DD-PBE0 on HSE06 geometries gives N on the O site neighboring C on the O site (NO–CO) in sapphire (Al2O3) (spin-1 center in the +1 charge state, symmetry close to C1) (remark: the ground state is unsure) an integrated spin density summed over all Al sites of 0.31 electrons, an integrated spin density summed over all C sites of 1.05 electrons, an integrated spin density summed over all N sites of 0.37 electrons and an integrated spin density summed over all O sites of 0.27 electrons.